First-principles data

At the ωB97X level, SrMg5Se5S [Cm] (remark: doubtful: it includes the strain energy of another functional's geometry) shows an energy of mixing ΔE_mix (reference states: SrMg5Se6 and SrMg5S6, both in space group C2/m) of 7.717 meV atom⁻¹.